Calculated properties

A pair made of Cu in an interstitial position and an Y atom occupying a Hf lattice site in baddeleyite-type hafnium dioxide (charge -1, spin 1/2, about C1 symmetry, nucleus: Cu with 3 O at 1.94 to 2.19 Å and 4 Hf at 2.57 to 2.75 Å, part of the defect and with the most spin) was studied in DFT-HSE06 (remark: not checked against measurements; this charge is never the stable one), where its ⁶³Cu NQCC (eQV_zz/h) equals -47.4 MHz and its ηQ equals 0.41.